Computed values

NaCuAl2Se4 (I-42m) by DFT-HSE06 => computed energy gap 2.24 eV
AsCu2PSi2Zr2 (P4mm, No. 99) by DFT-r2SCAN => optical absorption per unit volume of a small spherical particle in water between 400 and 700 nm 12 μm²/μm³, optical absorption per unit volume of a small spherical particle in water between 700 and 1350 nm 4.9 μm²/μm³
Cl2CsFLi2 (Cmcm, No. 63) by r²SCAN+rVV10 => splitting of the top two valence bands 0.00 eV
CoTaZn2 (P4mm, No. 99) by DFT-r2SCAN => optical absorption per unit volume of a small spherical particle in water between 400 and 700 nm 13 μm²/μm³, optical absorption per unit volume of a small spherical particle in water between 700 and 1350 nm 5.3 μm²/μm³
La2Pd9Sn4 (P-3m1) by DFT-r2SCAN => average volume per atom 20.0 Å^3/atom
Ge2PdRh (P2_1/m, No. 11) by DFT-r2SCAN => bulk modulus K 155 GPa
Bi4Ca12N3S (Im-3m, No. 229) by r²SCAN+rVV10 => imaginary part of the interband dielectric function at 3 eV 9.6, imaginary part of the interband dielectric function at 5 eV 6.9
CuLaMg2Se4 (Cmcm, No. 63) by DFT-r2SCAN => r2SCAN band gap without spin-orbit coupling 1.31 eV